Relaxed structures from a DFT study of Al on In's site at the P core of the 90° Shockley partial in InP (F-43m)

They can include metastable forms and reference structures, such as a clean host or a free molecule. Learned potentials proposed many of the starting structures, and made any amorphous part.

The defect in the dipole's cell (AlIn287P288, charge -2), relaxed in r2SCAN:
576
Lattice="20.4103 -20.5032 0.021 22.9027 20.5032 -0.0398 0 0 16.707" pbc="T T T"
P 21.236 -17.518 0.042
In 23.626 -16.654 0.031
P 16.285 -14.087 0.03
P 23.52 -14.094 0.014
In 18.703 -13.236 0.022
P 11.415 -10.668 0.034
P 18.679 -10.672 0.012
In 13.841 -9.802 0.01
In 8.949 -6.369 0.026
P 37.689 -3.914 0.009
P 8.852 -3.814 0.026
In 3.971 -2.986 0.033
P 39.775 -0.447 -0.002
In 8.19 0.405 0.043
P 36.893 2.937 0.03
In 39.301 3.852 0.01
P 31.886 6.349 0.021
P 24.597 6.425 -0.017
P 17.441 6.453 -0.012
In 34.309 7.247 0.006
In 19.831 7.296 -0.015
In 27.023 7.262 -0.013
P 19.834 9.846 -0.003
P 27.051 9.825 -0.007
In 15.035 10.645 0.004
In 22.234 10.694 -0.008
In 29.473 10.68 0.004
P 14.975 13.188 0.032
P 22.179 13.248 0.002
P 29.438 13.244 -0.007
In 17.368 14.046 -0.014
In 24.585 14.099 -0.004
P 24.464 16.654 -0.002
In 19.639 17.498 -0.002
P 3.585 -0.443 0.107
In 1.175 0.434 0.078
In 31.887 3.76 0.059
In 33.201 -3.081 0.22
In 14.546 0.6 0.193
P 33.944 -0.615 0.836
In 12.058 0.598 1.463
P 35.971 -0.614 1.808
P 12.752 -3.718 1.934
P 29.997 -0.501 1.915
P 31.834 -7.363 2.048
In 12.672 -6.298 2.039
P 27.217 -3.866 2.042
In 29.619 -3.045 2.042
P 22.936 -0.426 2.037
In 25.38 0.445 1.956
P 11.429 3.041 2.012
P 25.708 2.992 2.038
In 28.172 3.809 2.036
In 6.761 3.896 2.041
In 13.787 3.955 2.036
In 9.068 7.28 2.025
P 17.633 -17.507 2.132
In 20.038 -16.65 2.127
P 19.914 -14.093 2.11
P 27.086 -14.061 2.069
In 15.027 -13.272 2.117
In 22.319 -13.242 2.1
P 15.035 -10.688 2.105
P 22.286 -10.684 2.09
P 29.448 -10.684 2.067
In 31.858 -9.895 2.067
In 10.215 -9.765 2.126
In 17.462 -9.825 2.101
In 24.685 -9.821 2.083
P 17.519 -7.256 2.099
P 24.721 -7.267 2.073
P 10.231 -7.177 2.113
In 19.948 -6.404 2.083
In 27.123 -6.422 2.064
P 5.228 -3.823 2.132
P 20.092 -3.843 2.085
In 36.51 -3.123 2.115
In 22.516 -2.967 2.057
In 15.277 -2.923 2.06
P 15.906 -0.436 2.115
In 18.276 0.434 2.101
In 40.856 0.443 2.109
P 4.401 2.975 2.094
P 18.506 2.992 2.074
In 35.545 3.706 2.096
In 20.9 3.865 2.073
P 35.506 6.313 2.085
P 21 6.423 2.079
P 28.245 6.382 2.064
P 13.836 6.49 2.062
In 30.68 7.236 2.111
In 16.243 7.276 2.076
In 23.406 7.282 2.078
P 16.236 9.818 2.09
P 23.432 9.841 2.086
P 30.705 9.82 2.092
In 18.625 10.683 2.088
In 25.847 10.692 2.086
P 18.558 13.233 2.095
P 25.808 13.254 2.09
In 20.951 14.092 2.087
In 28.226 14.119 2.091
P 20.829 16.645 2.094
In 23.218 17.508 2.08
P 22.857 20.057 2.088
In 34.219 -6.544 2.186
In 7.649 -2.92 2.158
In 4.811 0.43 2.171
P 33.025 2.879 2.208
P 34.164 -4.015 2.341
P 7.261 -0.379 2.27
In 32.311 0.4 2.518
P 12.324 -0.418 3.855
In 28.816 0.413 3.978
P 30.625 -4.09 4.112
P 23.67 -3.849 4.144
In 26.076 -2.989 4.124
In 11.645 -2.883 4.094
P 26.425 -0.443 4.096
P 39.563 -0.436 4.116
In 37.068 0.408 4.116
P 29.354 2.935 4.149
P 14.921 2.987 4.114
In 10.271 3.936 4.114
In 24.513 3.851 4.138
P 10.259 6.476 4.114
P 21.232 -17.522 4.213
In 23.629 -16.665 4.203
P 16.273 -14.108 4.201
P 23.505 -14.11 4.189
In 18.691 -13.252 4.195
In 25.899 -13.256 4.175
P 11.421 -10.681 4.205
P 18.673 -10.689 4.185
P 25.849 -10.705 4.17
In 28.247 -9.88 4.159
In 13.834 -9.771 4.185
In 21.086 -9.835 4.178
P 21.135 -7.275 4.169
P 28.239 -7.341 4.155
P 13.864 -7.184 4.159
In 30.655 -6.606 4.16
In 16.315 -6.365 4.186
In 23.54 -6.405 4.159
In 9.031 -6.243 4.207
P 37.664 -3.876 4.242
P 16.431 -3.8 4.189
P 9.07 -3.636 4.213
In 3.933 -2.995 4.207
In 18.899 -2.963 4.171
P 3.541 -0.451 4.2
P 19.36 -0.431 4.226
In 1.129 0.426 4.2
In 14.717 0.412 4.19
In 21.792 0.438 4.162
P 22.09 2.991 4.151
P 36.846 2.965 4.173
P 7.881 3.101 4.15
In 17.31 3.845 4.153
In 39.281 3.829 4.166
P 17.402 6.404 4.169
P 24.619 6.415 4.155
P 31.874 6.361 4.222
In 34.312 7.229 4.179
In 12.654 7.294 4.157
In 19.796 7.27 4.166
In 27.045 7.265 4.158
P 12.636 9.829 4.157
P 19.811 9.827 4.179
P 27.082 9.838 4.166
In 15.046 10.619 4.192
In 22.212 10.686 4.173
In 29.505 10.722 4.178
P 15.01 13.149 4.236
P 22.153 13.242 4.18
P 29.51 13.306 4.17
In 17.369 14.076 4.196
In 24.56 14.092 4.173
P 24.432 16.647 4.173
In 19.61 17.526 4.171
In 31.847 3.78 4.285
In 32.921 -3.145 4.408
In 8.374 0.586 4.397
P 32.199 -0.657 4.925
In 10.857 0.589 5.661
P 30.162 -0.673 5.859
P 29.443 -10.693 6.249
In 27.1 -6.46 6.246
P 27.156 -3.909 6.223
P 20.103 -3.849 6.248
In 29.557 -3.165 6.186
In 22.528 -2.979 6.244
P 36.053 -0.452 6.246
P 22.95 -0.44 6.246
In 25.362 0.449 6.227
In 40.777 0.422 6.233
P 11.439 3.04 6.179
P 18.484 2.984 6.244
P 25.696 2.995 6.236
In 20.892 3.847 6.235
In 28.147 3.828 6.23
In 13.824 3.876 6.221
P 13.83 6.433 6.238
P 20.997 6.409 6.247
In 9.065 7.269 6.215
In 23.405 7.267 6.241
P 22.831 20.073 6.236
P 17.595 -17.519 6.3
In 20.009 -16.67 6.295
P 19.897 -14.108 6.287
P 27.081 -14.074 6.275
In 22.304 -13.258 6.278
In 15.066 -13.234 6.293
P 15.052 -10.661 6.27
P 22.27 -10.698 6.269
In 31.847 -9.881 6.274
In 10.221 -9.778 6.296
In 17.477 -9.818 6.274
In 24.668 -9.837 6.255
P 31.82 -7.351 6.293
P 17.533 -7.256 6.261
P 24.696 -7.284 6.251
P 10.233 -7.187 6.291
In 34.213 -6.529 6.336
In 19.958 -6.406 6.263
In 12.672 -6.303 6.272
P 5.204 -3.852 6.28
P 12.743 -3.716 6.275
In 36.44 -2.987 6.317
In 7.613 -2.927 6.277
In 15.248 -2.908 6.299
P 7.001 -0.437 6.324
In 4.632 0.419 6.316
In 18.12 0.438 6.299
P 4.386 2.977 6.276
In 35.631 3.821 6.303
In 6.758 3.881 6.265
P 28.241 6.395 6.254
P 35.554 6.394 6.27
In 16.226 7.265 6.262
In 30.674 7.252 6.304
P 16.228 9.811 6.29
P 23.43 9.827 6.253
P 30.703 9.831 6.274
In 18.615 10.687 6.268
In 25.844 10.675 6.253
P 18.549 13.238 6.294
P 25.798 13.236 6.253
In 20.939 14.108 6.267
In 28.213 14.098 6.251
P 20.811 16.664 6.265
In 23.201 17.523 6.257
P 34.145 -4.008 6.419
P 15.659 -0.37 6.413
P 33.193 2.967 6.36
In 33.632 0.454 6.691
P 10.581 -0.438 8.034
P 26.654 -0.444 8.229
In 29.183 0.377 8.151
In 25.887 -13.217 8.348
P 25.854 -10.673 8.345
In 28.257 -9.852 8.335
P 28.259 -7.311 8.339
P 13.894 -7.234 8.336
P 30.658 -3.971 8.319
P 16.483 -3.84 8.343
P 23.692 -3.841 8.336
In 18.928 -2.984 8.343
In 26.105 -2.966 8.322
In 11.27 -2.907 8.267
P 19.363 -0.449 8.334
P 39.67 -0.435 8.349
In 21.769 0.443 8.314
P 29.412 2.936 8.287
P 7.939 2.981 8.331
P 22.073 2.993 8.328
P 15.005 3.114 8.329
In 10.297 3.897 8.277
In 17.379 3.911 8.338
In 24.497 3.86 8.322
P 10.257 6.444 8.298
P 24.602 6.417 8.336
P 17.44 6.454 8.346
In 12.65 7.279 8.327
In 19.83 7.298 8.337
In 27.029 7.253 8.344
P 12.631 9.822 8.347
P 19.833 9.848 8.348
P 27.054 9.818 8.347
In 22.231 10.701 8.341
P 29.439 13.24 8.348
P 22.173 13.255 8.344
In 24.578 14.104 8.34
P 24.453 16.659 8.334
P 21.218 -17.526 8.383
In 23.611 -16.666 8.378
P 16.277 -14.102 8.385
P 23.506 -14.108 8.365
In 18.692 -13.246 8.379
P 11.419 -10.682 8.39
P 18.675 -10.68 8.368
In 13.842 -9.807 8.366
In 21.089 -9.826 8.361
P 21.147 -7.263 8.358
In 30.658 -6.5 8.395
In 8.95 -6.372 8.38
In 16.334 -6.396 8.353
In 23.562 -6.402 8.355
P 37.624 -3.852 8.409
P 8.853 -3.816 8.38
In 3.961 -2.983 8.376
P 3.548 -0.444 8.437
In 37.194 0.342 8.431
In 1.121 0.422 8.378
In 8.192 0.404 8.396
P 36.864 2.929 8.374
In 31.895 3.755 8.442
In 39.267 3.83 8.362
P 31.89 6.345 8.387
In 34.319 7.226 8.375
In 15.028 10.661 8.376
In 29.475 10.675 8.365
P 14.954 13.201 8.441
In 17.328 14.107 8.376
In 19.586 17.522 8.355
In 33.004 -3.063 8.491
In 14.544 0.602 8.545
P 33.657 -0.705 8.872
In 12.058 0.599 9.819
P 12.752 -3.722 10.287
In 25.403 0.434 10.315
P 27.088 -14.059 10.421
P 22.288 -10.685 10.446
P 29.453 -10.679 10.419
In 24.688 -9.823 10.442
P 24.741 -7.27 10.445
In 19.946 -6.403 10.443
In 27.151 -6.433 10.449
In 12.671 -6.302 10.391
P 27.203 -3.88 10.418
P 20.096 -3.842 10.442
In 29.612 -3.084 10.435
In 22.523 -2.966 10.418
In 15.277 -2.926 10.41
P 29.991 -0.544 10.359
P 22.949 -0.426 10.394
In 18.277 0.431 10.448
In 40.864 0.432 10.426
P 4.397 2.977 10.44
P 11.429 3.042 10.368
P 18.508 2.988 10.424
P 25.716 2.985 10.395
In 28.184 3.796 10.398
In 6.758 3.897 10.393
In 20.901 3.862 10.42
In 13.788 3.951 10.394
P 21.003 6.42 10.426
P 28.251 6.373 10.422
P 13.841 6.485 10.425
In 9.07 7.286 10.38
In 16.244 7.281 10.434
In 23.407 7.283 10.425
P 23.433 9.842 10.431
In 18.626 10.691 10.436
In 25.846 10.695 10.433
P 18.564 13.239 10.44
P 25.807 13.257 10.433
In 20.953 14.101 10.433
In 28.224 14.123 10.439
P 20.828 16.649 10.425
In 23.213 17.511 10.421
P 22.87 20.06 10.421
P 17.621 -17.514 10.48
In 20.024 -16.657 10.473
P 19.916 -14.097 10.462
In 15.024 -13.281 10.475
In 22.32 -13.244 10.454
P 15.037 -10.693 10.46
In 10.217 -9.774 10.48
In 17.461 -9.826 10.457
In 31.849 -9.842 10.454
P 17.518 -7.257 10.456
P 10.23 -7.183 10.466
P 5.223 -3.819 10.476
In 7.645 -2.918 10.506
In 36.477 -2.879 10.503
P 15.906 -0.439 10.464
P 36.026 -0.398 10.54
In 4.793 0.43 10.502
In 35.577 3.653 10.489
P 35.515 6.283 10.451
In 30.689 7.219 10.481
P 16.24 9.823 10.451
P 30.707 9.808 10.452
P 31.77 -7.301 10.556
In 34.172 -6.442 10.565
P 34.145 -3.914 10.624
P 7.248 -0.377 10.615
P 33.055 2.828 10.561
In 32.399 0.303 10.782
P 12.324 -0.42 12.208
In 11.643 -2.884 12.445
In 28.817 0.409 12.372
In 37.411 0.412 12.436
P 23.522 -14.096 12.541
In 18.71 -13.236 12.549
In 25.917 -13.232 12.527
P 18.684 -10.676 12.54
P 25.884 -10.674 12.524
In 13.832 -9.774 12.536
In 21.096 -9.825 12.533
In 28.284 -9.831 12.511
P 21.144 -7.267 12.527
P 28.402 -7.282 12.512
P 13.86 -7.186 12.512
Al 30.659 -6.549 12.514
In 16.309 -6.365 12.539
In 23.551 -6.401 12.518
P 30.654 -4.193 12.483
P 37.698 -3.867 12.537
P 16.427 -3.8 12.541
P 23.675 -3.845 12.51
In 18.894 -2.962 12.522
In 26.082 -2.987 12.499
P 3.553 -0.447 12.546
P 26.423 -0.443 12.473
In 1.146 0.435 12.534
In 14.718 0.406 12.542
In 21.786 0.441 12.507
P 29.363 2.928 12.516
P 14.925 2.979 12.466
P 22.087 2.993 12.502
P 7.88 3.105 12.503
In 17.313 3.841 12.504
In 10.27 3.942 12.468
In 24.511 3.855 12.485
In 39.306 3.855 12.532
P 17.408 6.399 12.519
P 24.617 6.419 12.504
P 10.262 6.483 12.469
In 34.316 7.218 12.528
In 12.656 7.302 12.513
In 19.801 7.265 12.513
In 27.041 7.272 12.503
P 12.645 9.837 12.513
P 19.82 9.82 12.519
P 27.079 9.844 12.515
In 15.046 10.654 12.54
In 22.218 10.686 12.519
In 29.503 10.725 12.528
P 22.164 13.24 12.521
P 29.507 13.309 12.521
In 17.381 14.096 12.533
In 24.567 14.094 12.52
P 24.436 16.648 12.515
In 19.653 17.522 12.529
P 21.235 -17.514 12.561
In 23.633 -16.655 12.553
P 16.297 -14.086 12.557
P 11.42 -10.689 12.56
In 9.028 -6.242 12.556
P 9.066 -3.634 12.563
In 3.935 -2.992 12.554
P 19.356 -0.43 12.575
P 39.831 -0.433 12.574
P 36.91 2.964 12.575
In 31.881 3.714 12.639
P 31.888 6.315 12.584
P 15.014 13.189 12.574
In 32.934 -3.143 12.731
In 8.365 0.587 12.744
P 32.279 -0.653 13.359
In 10.851 0.588 14.008
P 30.209 -0.669 14.234
P 31.777 -7.272 14.497
In 29.617 -3.159 14.533
P 36.243 -0.465 14.535
P 11.438 3.038 14.53
P 19.919 -14.09 14.641
P 27.089 -14.062 14.629
In 15.072 -13.226 14.641
In 22.325 -13.242 14.631
P 15.053 -10.655 14.623
P 22.291 -10.682 14.622
P 29.456 -10.674 14.604
In 10.217 -9.774 14.642
In 17.478 -9.813 14.626
In 24.69 -9.82 14.606
In 31.844 -9.82 14.599
P 17.529 -7.252 14.614
P 24.744 -7.268 14.595
P 10.229 -7.183 14.641
In 19.953 -6.402 14.612
In 27.157 -6.446 14.577
In 12.669 -6.302 14.624
P 27.205 -3.894 14.587
P 5.201 -3.848 14.633
P 20.094 -3.846 14.602
P 12.739 -3.716 14.627
In 22.516 -2.973 14.597
In 36.531 -3.012 14.622
In 7.611 -2.924 14.63
P 22.927 -0.434 14.6
In 18.117 0.438 14.65
In 25.329 0.464 14.574
In 40.964 0.455 14.64
P 4.386 2.984 14.629
P 18.484 2.984 14.597
P 25.689 3.006 14.587
In 20.891 3.849 14.586
In 35.671 3.835 14.649
In 6.759 3.89 14.618
In 13.825 3.867 14.571
In 28.138 3.85 14.567
P 13.837 6.423 14.581
P 20.997 6.41 14.599
P 28.235 6.413 14.602
P 35.559 6.404 14.63
In 30.675 7.248 14.639
In 9.072 7.284 14.569
In 16.23 7.263 14.607
In 23.404 7.27 14.592
P 16.237 9.81 14.625
P 23.429 9.83 14.605
P 30.702 9.829 14.622
In 18.628 10.67 14.609
In 25.843 10.68 14.604
P 18.58 13.218 14.612
P 25.798 13.24 14.606
In 20.967 14.093 14.619
In 28.213 14.102 14.603
P 20.85 16.644 14.619
In 23.235 17.517 14.616
P 22.964 20.074 14.63
P 17.632 -17.504 14.669
In 20.038 -16.649 14.656
In 34.2 -6.493 14.661
In 15.244 -2.909 14.652
P 6.999 -0.435 14.678
In 4.631 0.424 14.67
P 33.246 2.909 14.745
P 34.202 -3.955 14.764
P 15.657 -0.372 14.766
In 33.906 0.415 15.058
P 10.578 -0.436 16.384
In 29.118 0.416 16.448
In 11.269 -2.904 16.62
P 26.619 -0.431 16.572
In 37.371 0.391 16.613
P 29.398 2.962 16.624
In 10.297 3.897 16.628
P 10.258 6.444 16.649
In 25.901 -13.198 16.703
P 25.877 -10.65 16.699
In 21.095 -9.82 16.709
In 28.282 -9.817 16.689
P 21.15 -7.258 16.7
P 28.308 -7.266 16.689
P 13.892 -7.23 16.689
In 16.331 -6.394 16.706
In 23.566 -6.397 16.684
In 30.711 -6.432 16.662
P 30.793 -3.872 16.676
P 16.477 -3.839 16.698
P 23.692 -3.836 16.681
In 18.92 -2.981 16.696
In 26.102 -2.96 16.66
P 19.352 -0.447 16.69
In 21.753 0.45 16.669
P 7.937 2.982 16.683
P 22.068 2.998 16.683
P 15.005 3.112 16.682
In 17.38 3.911 16.69
In 24.489 3.869 16.673
In 12.652 7.276 16.658
P 12.634 9.821 16.653
